DFT results

formula, symmetry, functional, result
ordered NaI0.25Cl0.75, #13, r2SCAN+rVV10, calculated minimum vertical gap between the valence and conduction bands 4.59 eV; calculated energy gap including spin-orbit interaction 4.41 eV
CsGaHfCl6, #163, hybrid DFT (HSE06), calculated minimum vertical gap between the valence and conduction bands 4.29 eV; calculated energy gap including spin-orbit interaction 4.17 eV; calculated SOC-corrected minimum direct gap 4.22 eV